Computed values

HSE06 (relaxed in HSE06) gives the nitrogen-on-oxygen substitutional defect in InGaZnO4 (amorphous, 3 K/ps cooling) (on O site, pre-defect bond distances to Zn/In/In = 1.99/2.03/2.05 Å) (remark: a learned potential made the glass; not checked against measurements, and a related check on crystals missed; the RPA puts such levels lower in energy; one site in one model) a (1+/1−) transition level below the conduction band of 1.01 eV.
transition-state theory with Eckart tunneling on PW6B95-D3(BJ)//ωB97X-D3(BJ) predicts that the gas-phase oxidative addition Rh(acac)(cod) + HCl → RhH(acac)(cod)Cl (acac: acetylacetonate, cod: 1,5-cyclooctadiene) (remark: the same calculation in ωB97M-V missed its lab check on rates; may be far slower at low pressure) has a log₁₀[k∞(100 °C)/(cm³ molec⁻¹ s⁻¹)] of -22.2, a log₁₀[k∞(200 °C)/(cm³ molec⁻¹ s⁻¹)] of -20.3, a log₁₀[k∞(300 °C)/(cm³ molec⁻¹ s⁻¹)] of -19.1 and a log₁₀[k∞(400 °C)/(cm³ molec⁻¹ s⁻¹)] of -18.2.
HSE06-D3//r2SCAN+rVV10 gives N2O adsorbed on bare Si(100), with buckled dimers (p(2×2)) (coverage 0.85 per nm², intact) (remark: the same calculation in r2SCAN+rVV10 missed its lab check; at best metastable, as a reacted form is lower in r2SCAN+rVV10) a ΔE_ads (negative means binding) of -1.01 eV.
RPBE gives Sn at the Cu/SiO2 coincidence phase boundary, (111) plane of Cu against the O-terminated (0001) plane of α-quartz SiO2 (solute coverage 1 atom per 0.66 nm², 4:1 coincidence cell, 0° rotation, SiO2 strained 2.8% and 2.8%) (remark: not checked against measurements; an idealized interface, with no sites tried inside the SiO2) a segregation energy at the most stable site, relative to a substitutional site in bulk Cu (negative = favorable segregation) of -0.48 eV.
RPBE on rescaled PBEsol geometries gives a free-standing 1.2 nm thick (110) film of CoAl (space group Pm-3m) (6 atomic layers, with 8.9 F atoms/nm² adsorbed in an ordered layer on the top face, 300 K, current along [001]) (remark: not checked against measurements) a ballistic conductance divided by width (Gb/W) of 8.83 G₀/nm, a specific ballistic conductance Gb/A of 0.561 ×10¹⁵ S/m², a conductance per unit cross section relative to bulk in the ballistic limit of 1.20, a conductivity relative to bulk at the same constant relaxation time of 0.788 and a ballistic conductance ratio G/G_clean (same crystallographic direction) of 0.865.
RPBE//rev-vdW-DF2 gives the reaction CHCHCHCHC* → CCHCHCHC* + H* on Ni/Si-terminated NiSi(010) (axes b < a < c) (remark: the surface itself rearranges) a transition-state energy relative to the adsorbed reactant of 1.23 eV.
scalar-relativistic PBE0 gives an isolated neutral Ne–Se atom pair (lowest-energy state found, zero impact parameter, as a function of c.m. collision energy) (remark: not checked against measurements) a r_min at 1000 eV of 0.4398 Å and a r_min at 3000 eV of 0.2887 Å.
HSE gives As on Si's site next to a vacancy of Si in 4H-SiC (space group P63mc) (4H polytype, charge -1, spin 1, on the quasi-cubic site of Si and the quasi-cubic site of Si, about C1 symmetry, nucleus: Si with 4 C at 1.84 to 1.90 Å, 1.84 Å from the atom with the most spin) a Voronoi spin population of the atom of 0.017 electrons, a s-orbital spin population in the atom's PAW sphere of -0.003 electrons, a p-projected spin magnetization within the atom's PAW sphere of -0.006 electrons and a d-projected spin magnetization within the atom's PAW sphere of 0.013 electrons.